DFT results

With DFT (r2SCAN), we obtain for Ir substituting for Si (IrSi) in cubic CoSi₂ (space group #225) an Ir Bader charge of -0.59 e, an atomic magnetic moment of iridium of 0 Bohr magnetons, a trace of the relaxation volume tensor of 4.0 Å^3, a d_min(Ir-Co) of 2.32 angstrom and a d_min(Ir-Si) of 2.69 angstrom.
Calculations on a surface Ir atom (bonded to 9 Ir, and to F of the adsorbate; level with the adsorbate-free surface's top heavy atom; one of 2 alike) beside intact adsorbed TaF5 on clean Ir(111) (at a coverage of 0.98/nm²) with r2SCAN on r2SCAN+rVV10 geometries yield an initial-state Bader charge of Ir (no core hole) of 0.14 e and a Bader charge of Ir with the core hole (hole charge included) of -0.02 e.
Calculations on Ir migration by the interstitial mechanism in ZrN (space group Fm-3m) with DFT (r2SCAN) yield a Bader charge on Ir at the saddle point of -0.30 e, a μ(Ir) at the transition state of 0 Bohr magnetons, a defect relaxation volume in the saddle-point configuration of 25.6 Å^3, a closest Ir-N contact in the saddle-point configuration of 2.02 angstrom and a closest Ir-Zr contact in the saddle-point configuration of 2.26 angstrom.
With DFT (r2SCAN), we obtain for an Ir atom inserted into amorphous MgSiO₃ (net charge +1, mean of per-cell minimum-energy sites) (remark: a learned potential made the glass) a q_Bader(Ir) of 0.47 e and a net spin moment of 2 Bohr magnetons.
With DFT (r2SCAN), we obtain for Ir substituting for Ti (IrTi) in tetragonal Ti₂CN (space group #141) (ordered phase of the alloy) an Ir Bader charge of 0.78 e, an atomic magnetic moment of iridium of 0 Bohr magnetons, a trace of the relaxation volume tensor of 1.0 Å^3, a d_min(Ir-C) of 2.08 angstrom and a d_min(Ir-N) of 2.15 angstrom.
With DFT (r2SCAN), we obtain for diffusion of interstitial Ir in tetragonal Ta₄N₃ (space group #139) (vacancy-ordered B1 superstructure) an iridium Bader net charge in the minimum-energy state of -1.58 e, a magnetic moment of the iridium atom in the minimum-energy configuration of 0 Bohr magnetons, a ΔV_rel (ground state) of 18.2 Å^3 and a shortest Ir-Ta distance in the lowest-energy state of 2.34 angstrom.